SCAN gives the Hf-Ti-Ni-W compound HfTiNi$_3$W (R3m) (remark: doubtful: it includes the strain energy of another functional's geometry) a ΔE$_{mix}$ vs. F$\bar{4}$3m HfTiNi$_4$ and F$\bar{4}$3m HfTiW$_4$ of 121.3 meV atom⁻¹. GGA-PBEsol predicts that SrPt2SiAl (I-4m2) (on the lattice of SrPt2GaAl) has a density of states within about 0.2 eV of the Fermi energy of 0.477 states/eV per atom, a directionally averaged bare plasma frequency of 5.562 eV, a bare in-plane plasma frequency ω$_p$,ab of 6.390 eV, a Drude plasma energy ħω_p along the c axis of 3.339 eV, an orientation-averaged ρλ product of 11.28 10⁻¹⁶ Ω m² and a basal-plane ρλ of 8.591 10⁻¹⁶ Ω m². HSE03 gives BaPd (P63/mmc) a min. optical phonon freq. at Γ (imag. as negative) of 55.88 cm^-1. rVV10 gives As2Se3 (P-3m1) (+1.6% biaxial strain in the (0001) plane) a strain energy per atom of 4.105 meV atom⁻¹ and a mean biaxial stress (tension positive) of 1.630 GPa. GGA-PBEsol predicts that the Mn-Ni-Ga compound MnNi$_3$Ga$_2$ (P$\bar{3}$m1) (+1.5% biaxial strain in the (0001) plane) has a min. optical phonon freq. at Γ (imag. as negative) of 93.00 cm^-1. r²SCAN gives the potassium yttrium indium bromide KYIn$_2$Br$_6$ (R3) (remark: without LO-TO splitting) a highest-frequency Γ mode without LO–TO splitting of 182 cm^-1. vdW-DF2 predicts that Cd$_2$ZnS$_2$Se (Imm2) has a ΔE$_f$ of -0.75 eV/atom. r²SCAN gives LaCaAsTe (R3m) a min. optical phonon freq. at Γ (imag. as negative) of 91.01 cm^-1, a direction-averaged optical dielectric constant of 8.512 and an orientationally averaged refractive index in the long-wavelength limit of 2.917. r²SCAN gives the magnesium tantalum oxide MgTa$_2$O$_6$ (C2/m) (remark: without LO-TO splitting) a highest-frequency Γ mode without LO–TO splitting of 873 cm^-1. r2SCAN+rVV10 predicts that Sn3Ge2Si3 (P3m1) has a volume of 25.7 Å³/atom. r²SCAN predicts that ordered ZnS0.25Se0.25Te0.5 (#111) has an electron effective mass m* of 0.14 m0. HSE predicts that the lead tin chloride Pb$_2$SnCl$_6$ (R$\bar{3}$m) (on the lattice of Pb2SnBr6) (remark: doubtful: a control may not isolate what it is meant to, or may not be quite as described) has a calculated minimum vertical band gap of 3.876 eV. GGA-PBEsol gives ordered Si$_{2.5}$Ge$_{0.5}$C$_2$ (Cm) (remark: without LO-TO splitting) a highest-frequency Γ mode without LO–TO splitting of 798 cm^-1. HSE predicts that M-TaYO$_4$ (C2/c) (+1% uniaxial strain along [100]) has a min. optical phonon freq. at Γ (imag. as negative) of 111.8 cm^-1. HSE predicts that Al$_4$AgCuSr$_2$Si$_2$ (C2) has a longitudinal acoustic velocity (polycrystalline average) of 5.735 km/s, a polycrystalline shear wave velocity of 3.525 km/s and an elastic-constant Debye temperature T$_D$ of 425.3 K. AM05 gives the Lu-Sc-In compound LuScIn (P4/nmm) a density of states within about 0.2 eV of the Fermi energy of 1.237 states/eV per atom.